Calculated properties

According to RPBE at r²SCAN's lattice, interstitial fluorine paired with boron at a substitutional site in diamond cubic Si (charge 0, C1 but nearly Cs symmetry, local vibrational mode: the highest of 4, mainly a stretch of Si-B) has an ω_harm (64-site cell, 1 k-point) of 675 cm^-1.
At the r²SCAN+rVV10 level, the band of the antisymmetric deformation of CH3 bonded to Ga (4 modes per cell) at the reacting site after the step O-H* + GaMe3 → O-GaMe2* + CH4 on Q³ α-cristobalite SiO₂(101) surface (4.9 SiOH nm⁻²) (1.6 nm² cell) (remark: such values missed their lab check in r2SCAN+rVV10; the product may have lower forms) shows an intensity-weighted average harmonic wavenumber of 1448 cm^-1 and a harmonic frequency with H replaced by D of 1046 cm^-1.
At the rev-vdW-DF2 level, the band of the Hf-O stretch of OH bonded to two Hf (mixed with the skeletal bend at Hf bonded to three Cl and three O; one mode per cell) at the reacting site before the step O-H* + O-HfCl3* → (O)2HfCl2* + HCl (earlier: HfCl4 binds at O-H and loses Cl as HCl) on hydroxylated (1̄11) face of monoclinic-phase HfO₂ with singly coordinated OH at 2.3 nm⁻² and bridging OH at 2.3 nm⁻² (1.3 nm² cell) (remark: such values missed their lab check in r2SCAN+rVV10; less sure, as it couples to atoms that were held) shows a harmonic frequency of 421 cm^-1.